First-principles data

crystal	symmetry	system	method	median MFP of heat-carrying phonons [nm]	median group velocity of heat-carrying phonons [km/s]	median heat-carrier lifetime [ps]
LaScS3	#62	300 K	r²SCAN	14	2.5	5.5
SrB2C2	#140	600 K	r²SCAN	11	6.6	1.5
Zn2FeCr3O8	#166	300 K	r2SCAN+U	250	3.8	51
CeOs4B4	#86	600 K	r²SCAN	34	2.5	14
Ca2MgF6	#136	300 K	r²SCAN	7.6	3.0	2.2
CdIn4As4Se	#160	600 K	r2SCAN+rVV10	66	2.0	29
HfTaMoO6	#163	600 K	r2SCAN+U	40	2.9	7.9
BaAu2GeSe4	#23	300 K	r2SCAN+rVV10	9.7	1.1	9.0
CsAu3S2	#164	300 K	r2SCAN+rVV10	8.0	0.96	7.4
Be2SnGeP4	I-4	at 600 K	r²SCAN	160	3.3	49
Ba2FeNbO6	Fm-3m	at 300 K	r2SCAN+U	11	3.2	5.0
MgZnMn2O6	R3	at 600 K	r2SCAN+U	33	4.2	6.6